Simulation summary

We ran DFT-PBEsol on SrTlO2Br [P21/m, No. 11] and found that its calculated minimum vertical band gap is 2.162 eV.
We ran HLE16 on the (001) surface of LiAlH4 [I41/a] (7.8 Å film) and found that its calculated minimum vertical band gap is 5.520 eV.
When BaPdO3 [C2/m, No. 12] is calculated with DFT-HSE06, the calculated minimum vertical band gap is 3.543 eV.
When the (100) surface of KAuCl2 [C2/m] (4.1 Å film) is calculated with DFT-HSE06, the calculated minimum vertical band gap is 5.417 eV.
When Sr2HfTe4 [Pbam] is calculated with DFT-r2SCAN, the calculated minimum vertical band gap is 0.736 eV.
We ran HSE12s on KPF6 (11-20) [R-3, No. 148] (7.3 Å film) and found that its calculated minimum vertical band gap is 10.42 eV.
We ran DFT-HSE06 on CsRbCd2P2 [P-3m1] and found that its calculated minimum vertical band gap is 0.920 eV and its directionally averaged hole effective mass (harmonic mean) is 0.161 m_0.
When a two-dimensional structure of UO2F2 [R-3m, No. 166] (1 layer) is calculated with HISS+SOC, the calculated minimum vertical band gap is 6.046 eV.